r2SCAN run on yttrium gallium arsenide (YGaAs2) (space group Pmc21, orthorhombic) finished: theoretical E_g^dir = 0.20 eV
r2SCAN+U run on La2Cu2O5 (space group C2/c) finished: theoretical E_g^dir = 1.41 eV